Calculations on a Cl atom (bonded to Nb, and to Hf of the surface; Cl-Nb 2.58 Å, Cl-surface Hf 2.81 Å) of intact adsorbed NbCl5 on hydroxylated monoclinic HfO2(-111), with 2.3 terminal OH and 2.3 bridging OH per nm² (coverage 0.76 per nm²) with r²SCAN ΔSCF on r²SCAN+rVV10 geometries (remark: its lab check passed, but had no case like this; a bond of the surface opens) yield a binding energy Eb of the chlorine 2p3/2 level with respect to the vacuum level of the surface without adsorbates (calibrated to one measured line) of 203.68 eV.